First-principles data

In2Sc3P2N3 (C2/m)
functional: PET-OMAD-S (machine-learned potential)
Hill shear modulus: 53.85 GPa
Young's modulus (Voigt–Reuss–Hill average): 136.2 GPa
ω<sub>max</sub>(Γ) of the simulation cell: 509.3 cm⁻¹
Poisson's ratio (Hill): 0.264
polycrystalline longitudinal elastic wave velocity v<sub>l</sub>: 5.776 km s⁻¹
speed of sound (shear waves, polycrystal): 3.269 km s⁻¹

IrO2 (P42/mnm), +3.38% shear strain between [100] and [001]
functional: optB88-vdW
softest optical mode frequency at q = 0 (negative if unstable): 130.9 cm⁻¹

ReMo2S5Te (Cm)
functional: revTPSS
remark: doubtful: it includes the strain energy of another functional's geometry
E<sub>form</sub>: -0.6 eV/atom

Bi<sub>3</sub>SbSe<sub>2</sub>Te<sub>4</sub> (R3m)
functional: HSE06+D3(BJ)
calculated E<sub>gap</sub>: 0.6 eV

STeZn<sub>2</sub> (R3m)
functional: r2SCAN meta-GGA
volume per atom: 24 A^3/atom

Ge<sub>6</sub>S<sub>2</sub>Se<sub>3</sub>Te (C2/m)
functional: DFT (PBEsol)
E<sub>form</sub>: -0.2 eV/atom

Ge<sub>3</sub>Sn (R3m)
functional: DFT (PBEsol)
remark: without LO-TO splitting
highest Γ-point phonon frequency: 265 cm⁻¹

SrCdAsI (R-3m), -1% biaxial strain in the (0001) plane
functional: rVV10
softest optical mode frequency at q = 0 (negative if unstable): 26.95 cm⁻¹

CNiRh<sub>2</sub>Zn (P4/mmm)
functional: MACE-MPA-0 (machine-learned potential)
softest optical mode frequency at q = 0 (negative if unstable): 84.18 cm⁻¹

In<sub>2</sub>Pb (C2/m)
functional: HSE06 hybrid DFT
remark: doubtful: it includes the strain energy of another functional's geometry
E<sub>form</sub>: 0.0 eV/atom

CaCu<sub>4</sub>In (F-43m), -1.5% [001] uniaxial strain
functional: HSE06 hybrid DFT
density of states within about 0.2 eV of the Fermi energy: 0.388 states/eV per atom
strain energy E<sub>s</sub>: 0.943 meV atom⁻¹
uniaxial tensile stress (negative in compression): -1.247 GPa

C<sub>2</sub>VW (P31m), lattice fixed to that of WTiC<sub>2</sub>
functional: r2SCAN meta-GGA
300 K lattice-scattering resistivity in the basal plane: 55.30 μΩ·cm
phonon-limited resistivity along the c axis at 300 K: 110.9 μΩ·cm
EPC constant λ: 0.725
electron mean free path (EMFP) at 300 K: 2.667 nm